DFT results

compound, space group, case, functional, remark, result
amorphous ternary oxide containing indium and gallium in a mole ratio of 1 to 2, -, "In atom (neighbours O at 2.04, 2.07, 2.07 and 2.13 Å; nearest metal Ga at 3.23 Å; 4.82 Å from the defect) at an O vacancy holding two H (charge +1; as two H on metals; the missing O was bonded to 1 In and 2 Ga; nearest metals Ga at 1.8 Å, In at 2.4 Å, In at 3.1 Å, Ga at 3.3 Å and Ga at 3.4 Å)", HSE06 on r2SCAN geometries, a learned potential made the glass; this form is never the stable one in HSE06, net s spin on the atom (in its PAW sphere) 0.001 electrons; net p spin on the atom (in its PAW sphere) 0.001 electrons; net d spin on the atom (in its PAW sphere) 0.000 electrons
low-density amorphous InGaZnO4 (5.24 g/cm³), -, "O atom (bonded to 1 In and 3 Zn; 3.54 Å from the defect) at an O vacancy holding one H (charge +1; as H on metal; the missing O was bonded to 2 In and 2 Zn; nearest metals In at 2.2 Å, Zn at 2.3 Å, Zn at 3.2 Å, In at 3.3 Å and Ga at 3.5 Å)", LAK on r2SCAN geometries, "such values missed their lab check; a learned potential made the glass; includes a lasting rearrangement of the glass; the sign means little, as η is near 1", quadrupole coupling C_Q of ¹⁷O 1.77 MHz
alpha-quartz SiO2, P3221, "interstitial F next to interstitial H, net spin 1 μB at charge +1 and 0 μB at charge 0, in a metastable form at charge +1", DFT-HSE06, "one charge would lose its carrier to a band; from an extrapolated curve; such barriers missed their lab check, and real ones can be far lower", classical capture barrier from the configuration-coordinate curves (hole capture at charge 0) 0.31 eV; Marcus capture barrier (hole capture at charge 0) 0.33 eV
WSi2, I4/mmm, Na on Si's site, PBEsol on r2SCAN geometries, not checked against measurements; may not be converged with the cell's size, solution energy (against bulk Na and bulk Si) 3.60 eV